Calculated properties

[PBE0] SrO [Pm-3m]: ε(0) = 57.7 [experiment: SrO (Fm-3m): static permittivity = 13]
[r2SCANh] trigonal O9 Sr4 Ta2 [P-3c1, trigonal]: ε(0) = 13.1 [experiment: O9 Sr4 Ta2 (phase not stated): static permittivity = 38 (ceramic, at microwave frequency)]